MACE-MPA-0 (machine-learned potential) run on Ti4Fe2IrRh (No. 123), superlattice with a 1 + 1 repeat finished: formation energy from the elements = -0.61 eV/atom
hybrid DFT (HSE06) run on Sr2MnZnO2Se2 (P3m1) finished: maximum spin magnetic moment on a single atom = 4.446 μB, median optical excitation energy = 7.530 eV
MACE-MPA-0 (machine-learned potential) run on RhPb2 (No. 64) finished: formation energy from the elements = -0.05 eV/atom
WC run on W2RhCo (No. 123) finished: density of states within about 0.4 eV of the Fermi energy = 0.719 states/eV per atom
DD-r2SCANH run on NbSeSH (No. 160), superlattice with a 1 + 1 repeat finished: theoretical VBM–CBM gap = 2.14 eV
DFT-PBEsol run on In2GaAlSb4 (No. 8) finished: average volume per atom = 31.8 Å³/atom
DFT-PBEsol run on tetragonal YNbO4 (I41/a) finished: strong-absorption onset (α = 10 μm⁻¹) = 4.269 eV, spectral reflectance at 589 nm = 16.90 %, optical constant n at 589 nm = 2.396, absorption index k at 589 nm = 0.000, optical constant n at 193 nm = 2.603
PET-OMat-S (machine-learned potential) run on Hf2CoNi (Amm2) finished: formation energy from the elements = -0.47 eV/atom
DFT (r2SCAN) run on TaMoV2C2 (No. 6) finished: formation energy from the elements = -0.52 eV/atom
DFT-PBEsol run on HfSn2 (No. 63) finished: formation energy from the elements = -0.31 eV/atom
rSCAN run on NbWIr6 (No. 187), superlattice with a 1 + 1 repeat (remark: doubtful: it includes the strain energy of another functional's geometry) finished: formation energy from the elements = -0.51 eV/atom
DFT-PBEsol run on AuInGeSe2S2 (No. 5), superlattice with a 1 + 1 repeat finished: mean nearest-neighbour (NN) distance of selenium for a coordination number of 3 = 2.534 Å, mean nearest-neighbour (NN) distance of sulfur for a coordination number of 3 = 2.405 Å
HSE06+D3 run on In2SeSH2 (P1), 1 + 1 superlattice finished: mean nearest-neighbour (NN) distance of selenium for a coordination number of 3 = 2.620 Å
DFT (r2SCAN) run on HfZrNi2Cu2Al2 (No. 156), superlattice with a 1 + 1 repeat finished: density of states within about 0.4 eV of the Fermi energy = 0.456 states/eV per atom
DFT-PBEsol run on Ca2Ni3CuSiGe (No. 156), superlattice with a 2 + 2 repeat finished: average volume per atom = 17.0 Å³/atom
DFT (r2SCAN) run on Ca2Mn2SbAsH2 (P21/m), 2 + 2 superlattice (remark: not the ground state) finished: density of states within about 0.4 eV of the Fermi energy = 0.473 states/eV per atom, spin polarization around the Fermi energy = 0.02 %, maximum spin magnetic moment on a single atom = 3.307 μB
PET-OMAD-S (machine-learned potential) run on HfZrNb4N2 (No. 99), superlattice with a 1 + 1 repeat finished: polycrystalline shear modulus in the Voigt-Reuss-Hill approximation = 56.32 GPa, Young's modulus (Voigt–Reuss–Hill average) = 152.8 GPa, maximum phonon frequency at Γ (simulation cell) = 518.5 cm-1, VRH Poisson's ratio = 0.356, polycrystalline longitudinal sound velocity = 5.187 km s⁻¹, transverse elastic wave velocity in the polycrystal = 2.451 km s⁻¹
DFT (r2SCAN) run on EuFCl (P4/nmm) finished: formation energy from the elements = -3.51 eV/atom
hybrid DFT (HSE06) run on TlRbLi2TeSe (No. 6), superlattice with a 4 + 4 repeat finished: theoretical VBM–CBM gap = 2.01 eV
PET-OMat-S (machine-learned potential) run on Ba3PtAu8 (R-3m) finished: polycrystalline shear modulus in the Voigt-Reuss-Hill approximation = 10.29 GPa, Young's modulus (Voigt–Reuss–Hill average) = 29.50 GPa, C11 = 78.66 GPa, C12 = 67.87 GPa, C13 = 66.18 GPa, C33 = 108.3 GPa
SevenNet-0 (machine-learned potential) run on Ga6N3P2As (Pm) finished: average volume per atom = 16.8 Å³/atom
hybrid DFT (HSE06) run on LaLuO3 (lanthanum lutetium oxide) (No. 10), superlattice with a 1 + 1 repeat finished: CBM effective mass = 0.51 m_e
hybrid DFT (HSE06) run on Zn4S2SeTe (P-4m2) finished: formation energy from the elements = -0.80 eV/atom
hybrid DFT (HSE06) run on BaSrS6 (Pc), 2 + 2 superlattice finished: average volume per atom = 27.1 Å³/atom
DFT (r2SCAN) run on Ni4InSb (No. 216) finished: ρ = 9.466 g/cc, average nearest-neighbor distance = 2.584 Å, cell parameter a = 6.915 Å, mean nearest-neighbour (NN) distance of nickel for a coordination number of 6 = 2.445 Å
r2SCAN+SOC run on MgNb2C (No. 166) finished: average volume per atom = 16.0 Å³/atom
MACE-MPA-0 (machine-learned potential) run on Fe3Pd2Pt2Ni (No. 107), superlattice with a 1 + 1 repeat finished: bulk elastic modulus = 183 GPa
r2SCAN+rVV10 run on Sr3NBi (No. 194) finished: average volume per atom = 29.3 Å³/atom
DFT (r2SCAN) run on ZrTiMn2Co2Ga2 (P-4m2), 1 + 1 superlattice finished: density of states within about 0.4 eV of the Fermi energy = 0.754 states/eV per atom, spin polarization around the Fermi energy = -33.32 %, maximum spin magnetic moment on a single atom = 3.453 μB
hybrid DFT (HSE06) run on CrTi2HfN4 (Cm) (remark: doubtful) finished: maximum spin magnetic moment on a single atom = 2.245 μB
MS0 run on Zn2SiGeP2Sb2 (No. 1), superlattice with a 1 + 1 repeat (remark: doubtful: it includes the strain energy of another functional's geometry) finished: formation energy from the elements = -0.08 eV/atom
DFT (LDA) run on CdZn5Se6 (No. 146) finished: direction-averaged hole mass m_h (harmonic mean) = 0.236 m_e